Calculated properties

crystal  space group  case  method  remark  result
bare w-ZnO(10-10)  -  ordered monolayer of the carboxylic acid C12H25NO2 (R-COOH → RCOO* + H*, R = 11-aminoundecyl, H* on a surface anion)  rev-vdW-DF2  this kind of calculation missed its lab check  most favourable monolayer density in terms of energy per molecule (of 2.98, 3.98 and 4.47) 2.98 molecules/nm²
indium phosphide  -  complex formed by substitutional oxygen on the phosphorus site and substitutional oxygen on the phosphorus site, charge +2, C2v symmetry, local vibrational mode: the 2nd highest of 6, shared by the defect's O and O  r2SCAN  the structure may be metastable in r2SCAN  fraction of the mode's kinetic energy on the other of the two defect O atoms 0.45; fraction of the mode's kinetic energy on one of the two O atoms of the defect 0.42; angle of the mode eigenvector to a ⟨110⟩ axis at the second of the defect's two oxygen atoms 0 degrees
antipolar Pbca-Hf0.5Zr0.5O2 with 6.25% of the host cations replaced by germanium and 6.25% by cerium  -  cell and ions relaxed to zero stress, single Hf14Zr14Ge2Ce2O64 SQS cell  LDA  not checked against measurements  smallest of the three pseudocubic lattice parameters 4.986 Å; intermediate pseudo-cubic cell parameter 5.028 Å; maximum pseudocubic lattice parameter 5.186 Å
hexagonal lanthanum oxide  No. 164  substitutional yttrium on the lanthanum site, charge -1, spin 1/2, about Cs symmetry, nucleus: La with 7 O at 2.31 to 2.76 Å, 3.95 Å from the atom with the most spin, mean of 2 alike  PBEsol on HSE06 geometries  the defect's images may have set the spin's place  spin density integrated over the atom's Voronoi cell 0.009 electrons
4H-silicon carbide  -  complex formed by substitutional sulfur on the carbon site and a nitrogen interstitial, 4H polytype, charge 0, spin 1/2, on the hexagonal site of C, about C1 symmetry, nucleus: N with 1 S at 1.59 Å and 2 Si at 1.71 to 1.73 Å, part of the defect, 3.07 Å from the atom with the most spin  HSE06  this charge is never the stable one; the sign means little, as η is near 1  quadrupolar coupling constant CQ for nitrogen-14 3.40 MHz; EFG asymmetry parameter η 0.94
aluminum nitride  -  complex formed by substitutional calcium on the aluminum site and substitutional calcium on the aluminum site, charge 0, spin 1, about C1 symmetry, nucleus: Ca with 4 N at 2.18 to 2.25 Å, part of the defect, 2.21 Å from the atom with the most spin  PBEsol on HSE06 geometries  the isotropic part lacks core polarization  A_iso(⁴³Ca) 1.50 MHz; anisotropic ⁴³Ca hyperfine constant b (A∥ = a + 2b) -4.36 MHz
low-cristobalite SiO2(101) (single-silanol coverage: 4.9 nm⁻²)  -  band of the Si-O stretch of OH bonded to Si (mixed with the bend of OH bonded to Si; motion of the slab's own bonds; the lower in wavenumber of 2 such; 3 modes per cell) at the reacting site after the step O-MoOCl3* + H → O-MoOCl2* + HCl (earlier: MoOCl4 binds at O-H and loses Cl as HCl), A_cell = 1.6 nm²  r²SCAN+rVV10  such values missed their lab check in r2SCAN+rVV10; the product may have lower forms  harmonic vibrational frequency of the band's lowest mode 882 cm^-1; position of the band's highest-lying mode in the harmonic approximation 905 cm^-1
GaInSeTe2 monolayer of the α-In2Se3 structure type, stacked Te-Ga-Se-In-Te upward from the bottom  -  reversed form, fourfold metal above, in the cell of the polar form with fourfold metal below  PBEsol with spin-orbit coupling  not checked against measurements  valence-band maximum (VBM) at Γ vs. vacuum above the slab -4.673 eV; E_CBM − E_vac(top) at 0.95 of the way from Γ to M -4.111 eV
SiH3CH3* on Si-terminated Mo3Si(110) precovered by CH3* at 7.4 nm⁻²  -  lateral cell area: 1.35 nm²  optB88-vdW//rev-vdW-DF2  the same calculation in rev-vdW-DF2 missed its lab check on clean surfaces; the layer rearranges into a higher form than its reference, and a lower one may exist; the layer has a lower arrangement that the search missed  energy of adsorption (negative = exothermic) -0.14 eV; shift in adsorption energy vs. the clean surface (positive if weaker) 1.16 eV
metal-ferroelectric-metal stack of (111)-oriented Pca2_1 Hf0.5Zr0.5O2 and Pt(111) electrodes at zero bias  -  6 cation planes thick, ordered alloy, fcc Pt strained to fit the film, abrupt single-domain model, polarization counted from cubic fluorite, with 1/2 O added for each outermost cation at its top interface  RPBE on r²SCAN+rVV10 geometries  not checked against measurements; an electrode reconstructed  ΔΦBn (mean of top and bottom interfaces, up minus down polarization) 0.28 eV; energy difference between the two polarisation directions (upward minus downward) -0.54 J m-2
net deposition reaction 5Ti(C6H6)2(g) + 6SiH3Cl(g) = Ti5Si3(s) + 10C6H6(g) + 3SiH2Cl2(g) + 6H2(g)  -  -  CCSD(T) with measured sublimation enthalpies and rev-vdW-DF2's formation energy of the solid  -  reaction enthalpy ΔH at T = 298 K -6.26 eV
F/a-HfO2 at 6.7 F atoms nm⁻²  -  surface Hf atom (bonded to 5 O and F, and to O of the adsorbate; 3.3 Å below the adsorbate-free surface's top heavy atom) beside intact adsorbed acetylacetone (enol), adsorbed at an areal density of 0.84/nm²  PBEsol ΔSCF on r²SCAN+rVV10 geometries  its lab check passed, but had no case like this; one small patch, and a learned potential made the glass; the surface is metastable, as it has a lower form; less sure for a transition metal in a compound  binding energy offset of the hafnium 4f7/2 photoemission peak from the substrate's own peak 0.64 eV
clean p(2×2)-reconstructed Si(100) surface with asymmetric (buckled) dimers after uptake of 10.2 I atoms/nm²  -  A = 1.18 nm² per surface cell  r²SCAN+rVV10  a rebuilt layer, which a real surface needn't reach  mean q_Bader(Si) before modification, lifted surface Si bonded to 3 added I atoms -0.35 e; post-modification mean Bader charge, lifted surface Si bonded to 3 added I 1.36 e
thermal ALD of TiSi2 on Si/Ti-terminated C54-TiSi2(131) (axes a < b < c) from Ti(N(CH3)2)2Cl2, then SiCl4, then H2  -  doses: 10 Pa for 2 s then 100 Pa for 10 s then 100 Pa for 10 s, with 5 s purges  a mean-field microkinetic model on RPBE//rev-vdW-DF2 (worse than guessing on published processes)  this model missed its lab check; growth from the precursor alone may be false; the model has no sink for the precursor's carbon, so any that stays limits growth; saturation is unsure, as dense layers rebuild the surface; no growth of TiSi2; that may be false, as this functional puts deposition too far uphill  net growth per cycle of silicon at a deposition temperature of 400 °C 0.11 atoms/nm²; net growth per cycle of titanium at a deposition temperature of 400 °C 0.11 atoms/nm²
InGaZnO4 (amorphous, quench rate = 270 K/ps)  -  O atom (neighbours Ga at 1.85 Å (which has 4 O), Ga at 1.85 Å (4 O), In at 2.26 Å (5 O); 2.37 Å from the defect) at an O vacancy (charge +2; the missing O was bonded to 2 Ga and 1 Zn; nearest metals Ga at 2.1 Å, Ga at 2.7 Å, Zn at 2.7 Å, Ga at 3.4 Å and Zn at 3.9 Å), broadened by 1 eV, energy scale aligned to the experimental peak of ZnO  r²SCAN with half a core hole  not checked against measurements; a learned potential made the glass  O K-edge XAS peak cross-section (1st of 3 peaks) 1.19 Mb; O K-edge XAS peak cross-section (peak 2 of 3) 0.75 Mb; absolute height of the 3rd of 3 oxygen K-edge absorption peaks 0.50 Mb
cubic boron arsenide  No. 216  substitutional germanium on the boron site, energetically preferred configuration in each charge state  HSE06  not checked against measurements  Ω_rel at q = 0 15.5 Å3; strain derivative of the formation energy in charge state 0 under tensile biaxial strain in the (001) plane -215 meV/%; slope of defect formation energy vs. axial tensile strain, uniaxial stress in the [110] direction, q = 0 -106 meV/%
gas-phase ion-pair formation e⁻ + Ti(NHtBu)(OMe)3 → Ti(OMe)3⁻ + NHtBu⁺ (rearranged) + e⁻  -  -  ωB97M-V//ωB97X-D3(BJ)  not checked against measurements  0 K thermochemical limit for the reaction 8.00 eV
the reaction N2O* → NO* + N* on Ir(111) precovered with 7.8 CO per nm²  -  1.03 nm² cell  rev-vdW-DF2  this method missed its lab check on clean surfaces' barriers; the barrier may be too high, as the path starts above the reactants' lowest state; the layer rearranges into a higher form than its reference, and a lower one may exist  reverse Ea relative to isolated adsorbed products 1.54 eV; transition-state energy relative to the gas-phase reactant 0.41 eV; ΔΔE_TS (covered − clean, each vs. gas phase) 0.66 eV
Re substituted at the Zr position in non-crystalline ZrB2  -  sample mean, one value per site  r2SCAN  a learned potential made the glass  Bader charge of Re 0.13 e; atomic volume of Re from Bader analysis 17.4 Å3; Re magnetic moment 0 μ_B; d_min(Re–X), X = any neighbouring atom 2.25 Å
(CH3)2NNH2(ads) → N(CH3)2(ads) + NH2(ads) on Cp-precovered Ru(0001) (1.9 (Cp) per nm²)  -  lateral cell area: 1.59 nm²  harmonic transition-state theory on rev-vdW-DF2  this method missed its lab check on clean surfaces' barriers; any barrier to entering the layer is left out; may be too fast, as any rise to the separated fragments isn't counted  base-10 logarithm of the reaction probability per incident gas molecule at 300 °C, if not blocked by the layer 0.0
OH/H-terminated Ge(100)-(2×1) (one of each per dimer, all OH on the same side of the dimer row)  -  C atom (in C4H10AlO; bonded to 3 H and C; one of 2 alike) of the adsorbed product of the step O-H* + AlMe2(OiPr) → O-AlMe(OiPr)* + CH4, adsorbed at an areal density of 0.78/nm²  PBEsol ΔSCF on r²SCAN+rVV10 geometries  not checked against measurements; the product may have lower forms  shift in carbon 1s binding energy from that of carbon bonded to 3 H and one C in gaseous dimethylaluminium isopropoxide -1.17 eV
rhombohedral bismuth selenide  No. 166  substitutional indium on the bismuth site, μi = μi(pure element) for every species  rev-vdW-DF2 with HSE06 band edges  not checked against measurements  formation energy ΔEf with the Fermi level at the center of the bandgap -0.20 eV; q minimizing the formation energy E_f(q) at EF = Eg/2 above the VBM 0.00 e
the reaction CH3CH2I* → C2H5* + I* on Mo(110) precovered with 1.7 C6H6 per nm²  -  1.75 nm² cell  RPBE//rev-vdW-DF2  any barrier to entering the layer is left out; further bonds break past the saddle  transition-state energy relative to the gas-phase reactant -0.09 eV
ligand redistribution Ni(CH3)Cl(g) + Al(CH3)3(g) → Ni(CH3)2(g) + Al(CH3)2Cl(g)  -  -  ωB97M-V//ωB97X-D3(BJ)  not checked against measurements  enthalpy of the transition state at 298 K relative to the separated reactants for step 2 of 2 on the triplet pathway -33.9 kJ/mol
a-InGaZnO (In:Ga:Zn = 2:1:3)  -  Zn atom (bonded to 4 O; 2.83 Å from the defect) at an O vacancy (charge +2; the missing O was bonded to 3 In and 1 Zn; nearest metals In at 2.3 Å, In at 2.3 Å, In at 2.4 Å, Zn at 2.8 Å and Zn at 3.3 Å)  r2SCAN  such values missed their lab check; a learned potential made the glass  zinc-67 quadrupolar coupling C_Q 27.2 MHz; EFG asymmetry parameter η 0.73
[WO(H2PO4)(OH)2(H2O)2](aq)  -  distorted octahedral, doublet, ligand bound by 1 phosphoryl O, protonated at phosphoryl O ×2; ligand, in any protonation state: phosphate  B3LYP-D4/C-PCM with no outer waters  -  tungsten–phosphoryl O bond length 2.066 Å; W–oxo bond length 1.719 Å; length of the shortest W–OH bond 1.952 Å; longest W–OH bond 1.964 Å; shortest W–Ow bond distance 2.194 Å; largest W–Ow bond distance 2.334 Å
aqueous cleavage of the Ge-Si bond of Ge(OH)2-Si on an edge of a ten-atom cage cut from silicon and capped with H, as on a (100) face, with Si elsewhere (a cluster model of SiGe) by OH⁻  -  3 additional explicit H₂O, etchant at 1 mol L⁻¹, associative reaction path  ωB97M-V/C-PCM//B3LYP-D4  this method missed its lab check; the change with temperature is unreliable; ωB97M-V's barriers for Ge and SiGe are far above those from measured etch rates  log10 of the Eyring rate constant per bond (s⁻¹) at 80 °C and 1 M etchant 2.4
ditungsten carbide  No. 162  manganese hopping between interstitial positions  r2SCAN  -  QB(Mn, TS) from Bader charge analysis 0.27 e; m_Mn at the TS 2.15 μ_B; V_rel (saddle point) 12.8 Å3; nearest manganese-carbon distance at the transition state 2.14 Å; nearest manganese-tungsten distance at the transition state 2.29 Å
clean (110) surface of Cu  -  reaction NH3 → NH2* + H* (dissociative adsorption), lateral cell area of 1.08 nm²  transition-state theory on r²SCAN+rVV10  this method missed its lab check on barriers  base-10 logarithm of the per-site rate (s⁻¹, per free site) of barrier crossing from the gas at 1 Torr and 300 °C -0.2; base-10 logarithm of the per-site rate (s⁻¹, per free site) of barrier crossing from the gas at 1 Torr and 400 °C 0.3; log10 of the rate coefficient in s⁻¹ for crossing the barrier out of the adsorbed state at 100 °C -4.8; log10 of the rate coefficient in s⁻¹ for crossing the barrier out of the adsorbed state at 200 °C -1.3; log10 of the rate coefficient in s⁻¹ for crossing the barrier out of the adsorbed state at 300 °C 1.1; log10 of the rate coefficient in s⁻¹ for crossing the barrier out of the adsorbed state at 400 °C 2.7
W-O bond breaking by H2O in the water-solvated WO2(OH)-OWO2OH cluster model of WO3  -  no added explicit water, 1 mol L⁻¹ etchant, hydrolytic cleavage path  r²SCAN-D4/SMD//B3LYP-D4  this method missed its lab check; the change with temperature is unreliable; the metal has fewer neighbors than in many solids, so may react far more easily than its film; the metal may hold too few waters; ωB97M-V's barriers on metals are below measured ones; forms with a further bridge, which can be much lower, were left out  log10 of the Eyring rate constant per bond (s⁻¹) in pure water at 80 °C 9.1; log10 of the Eyring rate constant per bond (s⁻¹) in pure water at 160 °C 8.8
rhodium aluminide  No. 221  iodine hopping between interstitial positions, highest saddle point for 3D diffusion, I coordinated by 3 Al and 6 Rh, host Al displaced from lattice sites  r2SCAN  -  closest I-Al contact 2.29 Å; closest I-Rh contact 2.35 Å; I–vacancy distance (vacancy on the nearest ideal Al site) 1.09 Å; iodine hopping distance 1.68 Å
bond-breaking step AlH(CH3)I* → AlHI* + CH3* on the Al/Cu-terminated (101) slab of θ-CuAl2  -  -  RPBE//rev-vdW-DF2  this method puts whole depositions too far uphill  ΔEr (each adsorbed species calculated separately) 0.15 eV